First-principles data

## orthorhombic ZrRuAl [No. 63]
r²SCAN results
abs. cross section per particle volume (small sphere in water, 400–700 nm): 13 μm²/μm³
abs. cross section per particle volume (small sphere in water, 700–1350 nm): 6.6 μm²/μm³